Computed values

1. CrSiPO (P4/nmm, #129): r²SCAN density of states at the Fermi energy 0.17 per eV per atom
2. PtIn (P6_3/mmc, #194): r²SCAN Pt 5d electron count per atom (filled states) 9.0, occupied Pt 5d band center relative to the Fermi level -3.17 eV, In 5s electron count per atom (filled states) 1.2, occupied In 5s band center relative to the Fermi level -5.62 eV, In 5p electron count per atom (filled states) 1.8, occupied In 5p band center relative to the Fermi level -3.68 eV
3. LaMg2VN4 (Pmn21): r²SCAN B/G ratio 2.69, longitudinal speed of sound 6.49 km/s, transverse wave speed cT 3.24 km/s, mean sound velocity vm 3.63 km/s, characteristic Debye temperature Θ 448 K, κph,min 1.2 W/m·K
4. Mg3Ga4Ge2 (P-62m, #189): r²SCAN calculated band gap 0.00 eV
5. MnNi4Si (C2/m, #12): r²SCAN net spin moment 0.00 μB/atom
6. ordered In0.5Al0.5As (R3m, #160): r2SCAN+rVV10 first-order pressure coefficient of the electronic gap 88.7 meV/GPa, calculated derivative of the band gap with respect to ln V -6.02 eV, calculated volume deformation potential of the minimum direct band gap -6.02 eV, bulk modulus (K) 67.8 GPa
7. Cr2ZrSe4 (C2/m, #12): r²SCAN heat of formation -1.05 eV atom⁻¹
8. TiVC (I-42d, #122): r²SCAN volume per atom 12.0 Å³/atom
9. LaPd4CuGa2 (R-3m, #166): r²SCAN bulk modulus K 116 GPa
10. LaRh2AsP (P4/nmm, #129): r²SCAN heat of formation -1.13 eV atom⁻¹
11. K5AgO2S (P4/mmm, #123): HSE calculated band gap 2.93 eV
12. La2ZnSe4 (Fd-3m, #227): r2SCAN+rVV10 average La Bader charge 1.83 e, average Zn Bader charge 0.91 e, average Se Bader charge -1.14 e